Simulation summary

[r²SCAN] RbAuF4 in I4/mcm: net magnetization = 0.0 μB/atom
[GGA-PBE] Na2GeTeO6 in R3: net magnetization = 0.0 μB/atom
[r²SCAN+U] LiV2OF7 in Imm2 (remark: the magnetic order is undecided): net magnetization = 0.2 μB/atom
[HSE06] HeCoF3 in I4/mcm: net magnetization = 0.0 μB/atom
[r²SCAN+U] NaLiFeO3 in Fdd2: net magnetization = 0.0 μB/atom
[GGA-PBE] LiCuMnS2 in P-4m2: net magnetization = 0.0 μB/atom
[r²SCAN] Mg2MnPt3 in P4/mmm: net magnetization = 0.0 μB/atom
[r²SCAN+U] LiMoF6 in P-1 (remark: the magnetic order is undecided): net magnetization = 0.1 μB/atom
[GGA-PBE] Li3Y3Al8 in Immm: net magnetization = 0.0 μB/atom
[r²SCAN+rVV10] Cs2CuSb in Cmcm: net magnetization = 0.0 μB/atom
[r²SCAN] UReB4 in Cmmm: net magnetization = 0.0 μB/atom
[r²SCAN+U] Ce3BiO4Cl4 in Pmm2 (remark: the magnetic order is undecided): net magnetization = 0.2 μB/atom
[r²SCAN] ordered Cu3Ta0.5Nb0.5S4 in F-43m: net magnetization = 0.0 μB/atom
[r²SCAN] LaCo5H4 in Cmmm: net magnetization = 0.8 μB/atom
[r²SCAN] PdWO4 in C2/c: net magnetization = 0.0 μB/atom
[rev-vdW-DF2] Li2ThSe3 in R3: net magnetization = 0.0 μB/atom
[r²SCANh] cubic BaSnO3: net magnetization = 0.0 μB/atom
[r²SCAN] La2In3Sn3 in Pmmm: net magnetization = 0.0 μB/atom
[r²SCAN] Hf2FeSi2 in C2/m: net magnetization = 0.0 μB/atom
[r²SCAN+U] RbCoO2 in Ama2: net magnetization = 0.0 μB/atom
[HSEsol] Cs2SbCl6 in I4_1/amd: net magnetization = 0.0 μB/atom
[r²SCAN] LiY2CuGe2 in P-6m2: net magnetization = 0.0 μB/atom
[r²SCAN] Na3RhH6 in P2_1/c: net magnetization = 0.0 μB/atom
[GGA-PBE] Co5H3 in C2/m: net magnetization = 0.8 μB/atom